[PBEsol] Cs2MgPbSe4 (I-42m): energy of formation = -0.86 eV/atom